Calculations on MgCa$_{5}$Ge$_{2}$O$_{2}$ (space group Imm2) with rev-vdW-DF2 (remark: doubtful: it includes the strain energy of another functional's geometry) yield a ΔH$_{f}$ of -1.62 eV/atom.
Calculations on BiCs$_{2}$OF$_{5}$ (space group I4mm) with r²SCAN (remark: doubtful) yield a hole conductivity effective mass (directional harmonic mean) of 3.571 m_0.